Computed values

DFT-HSE06 predicts that Hf2AlN [R-3m] has a stiffness matrix element C13 of 103.6 GPa, a stiffness matrix element C33 of 261.8 GPa, a stiffness matrix element C44 of 96.45 GPa, a ν_VRH of 0.244, an isotropic aggregate V_P of 5.274 km/s and a S-wave velocity of the polycrystalline material of 3.070 km/s. DFT-PBEsol predicts that tetragonal CoMn3Ni4 [P4/mmm] (remark: not the ground state) has a stiffness matrix element C13 of 177.6 GPa, a stiffness matrix element C33 of 367.8 GPa, a stiffness matrix element C44 of 171.5 GPa, a maximum spin magnetic moment on a single atom of 1.788 μB, a ν_VRH of 0.266 and an isotropic aggregate V_P of 6.453 km/s. rVV10 gives trigonal SSe5SnZr2 [P3m1] a stiffness matrix element C13 of 12.63 GPa, a stiffness matrix element C33 of 39.96 GPa, a stiffness matrix element C44 of 8.55 GPa and a ν_VRH of 0.262. DFT-PBEsol gives tetragonal Ba2N4TiZr [P4mm] a stiffness matrix element C13 of 74.40 GPa, a stiffness matrix element C33 of 128.4 GPa, a stiffness matrix element C44 of 35.09 GPa, a ν_VRH of 0.321, an isotropic aggregate V_P of 5.387 km/s and a S-wave velocity of the polycrystalline material of 2.765 km/s. DFT-PBEsol predicts that tetragonal Ag2MgS4Si [P-42m] has a stiffness matrix element C13 of 59.29 GPa, a stiffness matrix element C33 of 86.19 GPa, a stiffness matrix element C44 of 25.39 GPa, a ν_VRH of 0.377, an isotropic aggregate V_P of 4.872 km/s and a S-wave velocity of the polycrystalline material of 2.166 km/s. DFT-r2SCAN predicts that tetragonal MgRh2W [P4/mmm] has a stiffness matrix element C13 of 129.7 GPa, a stiffness matrix element C33 of 217.7 GPa, a stiffness matrix element C44 of 123.2 GPa, a directionally averaged bare plasma frequency of 6.505 eV, an ω_p (basal plane) of 6.288 eV and a c-axis unscreened plasma energy of 6.919 eV. DFT-PBEsol predicts that trigonal Be3SeTe5Zn3 [P3m1] has a stiffness matrix element C13 of 28.26 GPa, a stiffness matrix element C33 of 126.3 GPa, a stiffness matrix element C44 of 25.20 GPa, a ν_VRH of 0.269, an isotropic aggregate V_P of 4.251 km/s and a S-wave velocity of the polycrystalline material of 2.389 km/s. DFT-PBEsol gives tetragonal AsLuNbO8Y [I-4m2] a stiffness matrix element C13 of 91.20 GPa, a stiffness matrix element C33 of 314.9 GPa, a stiffness matrix element C44 of 40.88 GPa, a ν_VRH of 0.340, an isotropic aggregate V_P of 5.950 km/s and a S-wave velocity of the polycrystalline material of 2.933 km/s. DFT-PBEsol gives tetragonal AuCuV2 [P4/mmm] a stiffness matrix element C13 of 143.1 GPa, a stiffness matrix element C33 of 289.8 GPa, a stiffness matrix element C44 of 123.3 GPa, a directionally averaged bare plasma frequency of 5.245 eV, an ω_p (basal plane) of 5.729 eV and a c-axis unscreened plasma energy of 4.111 eV. BEEF-vdW gives tetragonal PtRh2Sc [P4/mmm] a stiffness matrix element C13 of 140.1 GPa, a stiffness matrix element C33 of 260.1 GPa, a stiffness matrix element C44 of 122.6 GPa, a ν_VRH of 0.278, an isotropic aggregate V_P of 5.087 km/s and a S-wave velocity of the polycrystalline material of 2.820 km/s. DFT-PBEsol gives PbMoF6 [R-3] a stiffness matrix element C13 of 5.40 GPa, a stiffness matrix element C33 of 19.58 GPa, a stiffness matrix element C44 of 12.03 GPa, a maximum spin magnetic moment on a single atom of 1.233 μB, a ν_VRH of 0.023 and an isotropic aggregate V_P of 1.714 km/s. DFT-PBEsol predicts that rhombohedral BaSiSrZn [R3m] has a stiffness matrix element C13 of 6.98 GPa, a stiffness matrix element C33 of 38.67 GPa, a stiffness matrix element C44 of 5.50 GPa, a directionally averaged bare plasma frequency of 1.559 eV, an ω_p (basal plane) of 1.480 eV and a c-axis unscreened plasma energy of 1.707 eV. DFT-PBEsol predicts that tetragonal CuGaNiPd [I-4m2] has a stiffness matrix element C13 of 165.4 GPa, a stiffness matrix element C33 of 228.8 GPa, a stiffness matrix element C44 of 91.28 GPa, a directionally averaged bare plasma frequency of 6.539 eV, an ω_p (basal plane) of 5.572 eV and a c-axis unscreened plasma energy of 8.136 eV. DFT-PBEsol gives tetragonal CaMgSe2 [P4/mmm] a stiffness matrix element C13 of 24.99 GPa, a stiffness matrix element C33 of 122.4 GPa, a stiffness matrix element C44 of 30.67 GPa, a ν_VRH of 0.232, an isotropic aggregate V_P of 5.165 km/s and a S-wave velocity of the polycrystalline material of 3.052 km/s. DFT-PBEsol gives tetragonal Co5MnPd2 [I4/mmm] a stiffness matrix element C13 of 158.9 GPa, a stiffness matrix element C33 of 271.4 GPa, a stiffness matrix element C44 of 147.4 GPa, a maximum spin magnetic moment on a single atom of 3.109 μB, a ν_VRH of 0.287 and an isotropic aggregate V_P of 5.826 km/s. DFT-PBEsol gives CsMg4P2As [P4/mmm] a stiffness matrix element C13 of 10.96 GPa, a stiffness matrix element C33 of 42.38 GPa, a stiffness matrix element C44 of 9.89 GPa, a ν_VRH of 0.235, an isotropic aggregate V_P of 4.295 km/s and a S-wave velocity of the polycrystalline material of 2.528 km/s.